Crystal & Space group & System & Functional & Remark & Principal ⁷³Ge hyperfine value (smallest in size) [MHz] & Principal ⁷³Ge hyperfine value (middle in size) [MHz] & Principal ⁷³Ge hyperfine value (largest in size) [MHz] \\
\hline
diamond-cubic germanium & Fd$\bar{3}$m & Bi substitutional neighboring a S substitutional, at the measured lattice, charge 0, spin 1/2, about Cs symmetry, nucleus: Ge with 3 Ge at 2.44 to 2.47 Å and 1 S at 2.67 Å, with the most spin & DFT-HSE06 & this charge is never the stable one; sensitive to the k-mesh; the isotropic part lacks core polarization & -210 & -212 & -257 \\